We ran r²SCAN on a Zn atom (bonded to 4 O; 2.59 Å from the defect) at interstitial H (charge +1; as a hydroxyl; nearest metals Zn at 2.4 Å, Zn at 2.4 Å, Zn at 2.6 Å, Zn at 2.6 Å and In at 2.6 Å) in amorphous In-Zn oxide (In:Zn = 1:3) (remark: such values missed their lab check; a learned potential made the glass) and found that its ⁶⁷Zn quadrupole coupling constant (C_Q) is -24.2 MHz and its quadrupolar asymmetry is 0.83. We ran HSE06 on r2SCAN geometries on a Zn atom (bonded to 4 O; 3.33 Å from the defect) at an O vacancy (charge +2; the missing O was bonded to 2 Ga and 1 Zn; nearest metals Ga at 1.6 Å, Ga at 2.0 Å, Zn at 2.4 Å, Ga at 3.3 Å and Zn at 3.3 Å) in amorphous mixed oxide of indium, gallium and zinc in the atomic proportions 1:3:6 (remark: such values missed their lab check; a learned potential made the glass; includes a lasting rearrangement of the glass) and found that its ⁶⁷Zn quadrupole coupling constant (C_Q) is 39.8 MHz. We ran r²SCAN on a Zn atom (neighbours O at 1.94, 1.96, 1.99 and 2.07 Å; nearest metal Zn at 2.76 Å; 2.83 Å from the defect) at interstitial H (charge +1; as a hydroxyl; nearest metals In at 2.5 Å, Zn at 2.5 Å, Zn at 2.6 Å, Zn at 2.8 Å and Zn at 2.8 Å) in amorphous In-Zn oxide (In:Zn = 1:5) (remark: such values missed their lab check; a learned potential made the glass; includes a lasting rearrangement of the glass) and found that its ⁶⁷Zn quadrupole coupling constant (C_Q) is 17.0 MHz and its quadrupolar asymmetry is 0.37. We ran HSE06 on r2SCAN geometries on a Zn atom (bonded to 4 O; 3.99 Å from the defect) at interstitial H (charge +1; as a hydroxyl; nearest metals In at 2.5 Å, In at 2.5 Å, In at 2.6 Å, In at 2.7 Å and In at 3.5 Å) in a-InZnO (In:Zn = 1:2) (remark: such values missed their lab check; a learned potential made the glass; includes a lasting rearrangement of the glass) and found that its ⁶⁷Zn quadrupole coupling constant (C_Q) is 22.6 MHz. When a Zn atom (bonded to 4 O at 1.92 to 2.00 Å) in amorphous mixed oxide of indium, gallium and zinc in the atomic proportions 1:1:2 (quenched structure 8, no defects) is calculated with HSE06 on r2SCAN geometries (remark: such values missed their lab check; a learned potential made the glass; the sign means little, as η is near 1), the ⁶⁷Zn quadrupole coupling constant (C_Q) is 14.3 MHz. When a Zn atom (with a share of the trapped electrons; neighbours O at 1.96, 2.00 and 2.05 Å; nearest metal Ga at 2.49 Å; 1.58 Å from the defect) at an O vacancy (charge 0; the missing O was bonded to 2 Ga and 1 Zn; nearest metals Ga at 1.5 Å, Ga at 1.6 Å, Zn at 1.6 Å, Zn at 3.7 Å and Ga at 3.8 Å) in a-GaZnO (Ga:Zn = 2:1) is calculated with r²SCAN (remark: such values missed their lab check; a learned potential made the glass), the ⁶⁷Zn quadrupole coupling constant (C_Q) is -7.1 MHz and the quadrupolar asymmetry is 0.42. We ran LAK on r2SCAN geometries on a Zn atom (bonded to 4 O; 3.73 Å from the defect) at an O vacancy (charge +2; the missing O was bonded to 2 Ga and 2 Zn; nearest metals Ga at 2.1 Å, Zn at 2.2 Å, Zn at 2.5 Å, Ga at 2.6 Å and Ga at 3.4 Å) in amorphous mixed oxide of indium, gallium and zinc in the atomic proportions 1:2:1 (remark: such values missed their lab check; a learned potential made the glass) and found that its ⁶⁷Zn quadrupole coupling constant (C_Q) is -16.6 MHz. We ran r²SCAN on a Zn atom (bonded to 4 O at 1.88 to 2.07 Å) in a-GaZnO (Ga:Zn = 1:1) (quenched structure 8, no defects) (remark: such values missed their lab check; a learned potential made the glass) and found that its ⁶⁷Zn quadrupole coupling constant (C_Q) is 25.4 MHz and its quadrupolar asymmetry is 0.43. When a Zn atom (bonded to 4 O at 1.92 to 2.01 Å) in amorphous In-Zn oxide (In:Zn = 1:1) (defect-free, quenched sample 6) is calculated with r²SCAN (remark: such values missed their lab check; a learned potential made the glass), the ⁶⁷Zn quadrupole coupling constant (C_Q) is 20.3 MHz and the quadrupolar asymmetry is 0.83. When a Zn atom (bonded to 4 O; 2.97 Å from the defect) at an O vacancy (charge +2; the missing O was bonded to 1 In, 2 Ga and 1 Zn; nearest metals In at 2.0 Å, Ga at 2.3 Å, Zn at 2.4 Å, Ga at 2.4 Å and In at 2.7 Å) in amorphous mixed oxide of indium, gallium and zinc in the atomic proportions 1:3:2 is calculated with r²SCAN (remark: such values missed their lab check; a learned potential made the glass; includes a lasting rearrangement of the glass; the sign means little, as η is near 1), the ⁶⁷Zn quadrupole coupling constant (C_Q) is 15.7 MHz and the quadrupolar asymmetry is 0.95. When a Zn atom (bonded to 4 O at 1.97 to 2.04 Å) in a-InZnO (In:Zn = 2:1) (quenched structure 7, no defects) is calculated with HSE06 on r2SCAN geometries (remark: such values missed their lab check; a learned potential made the glass), the ⁶⁷Zn quadrupole coupling constant (C_Q) is 14.2 MHz. We ran r²SCAN on a Zn atom (bonded to 5 O; 3.95 Å from the defect) at interstitial H (charge -1; as H on metal; nearest metals In at 1.9 Å, In at 2.1 Å, Zn at 2.7 Å, Zn at 2.9 Å and In at 3.1 Å) in amorphous mixed oxide of indium, gallium and zinc in the atomic proportions 5:1:6 (remark: such values missed their lab check; a learned potential made the glass; usually not the lowest form at this charge; the sign means little, as η is near 1) and found that its ⁶⁷Zn quadrupole coupling constant (C_Q) is 22.8 MHz and its quadrupolar asymmetry is 0.91. When a Zn atom (neighbours O at 1.83, 1.88 and 1.90 Å; nearest metal Zn at 2.90 Å; 2.32 Å from the defect) at an O vacancy (charge +2; the missing O was bonded to 4 Zn; nearest metals Zn at 1.9 Å, Zn at 2.0 Å, Zn at 2.3 Å, Zn at 2.4 Å and Ga at 2.9 Å) in amorphous Ga-Zn oxide (Ga:Zn = 1:5) is calculated with HSE06 on r2SCAN geometries (remark: such values missed their lab check; a learned potential made the glass), the ⁶⁷Zn quadrupole coupling constant (C_Q) is 60.7 MHz and the quadrupolar asymmetry is 0.35. When a Zn atom (neighbours O at 1.91 and 1.93 Å; H at 1.64 Å; nearest metal Zn at 2.57 Å; 1.64 Å from the defect) at an O vacancy with one H 2.9 Å away (charge -1; as H on metal; the missing O was bonded to 4 Zn; the metals nearest to the vacant site are Zn at 1.1 Å, Zn at 1.6 Å, Zn at 2.2 Å, Zn at 3.2 Å and Zn at 3.3 Å) in amorphous mixed oxide of indium, gallium and zinc in the atomic proportions 1:1:4 is calculated with HSE06 on r2SCAN geometries (remark: such values missed their lab check; a learned potential made the glass; metals trap two of the electrons, and in HSE06 such forms are almost never as stable as charge +1; includes a lasting rearrangement of the glass), the ⁶⁷Zn quadrupole coupling constant (C_Q) is 33.7 MHz and the quadrupolar asymmetry is 0.05. We ran HSE06 on r2SCAN geometries on a Zn atom (bonded to 5 O; 2.41 Å from the defect) at interstitial H (charge +1; as a hydroxyl; nearest metals Zn at 2.4 Å, Ga at 2.7 Å, Zn at 2.8 Å, Ga at 2.8 Å and Zn at 2.9 Å) in reduced-density amorphous InGaZnO$_4$ (ρ = 5.53 g cm⁻³) (remark: such values missed their lab check; a learned potential made the glass) and found that its ⁶⁷Zn quadrupole coupling constant (C_Q) is -25.8 MHz. When a Zn atom (bonded to 4 O; 3.89 Å from the defect) at an O vacancy (charge +2; the missing O was bonded to 2 Ga and 2 Zn; nearest metals Ga at 2.1 Å, Zn at 2.2 Å, Zn at 2.4 Å, Ga at 2.4 Å and Zn at 3.2 Å) in amorphous mixed oxide of indium, gallium and zinc in the atomic proportions 2:1:3 is calculated with HSE06 on r2SCAN geometries (remark: such values missed their lab check; a learned potential made the glass), the ⁶⁷Zn quadrupole coupling constant (C_Q) is 21.1 MHz.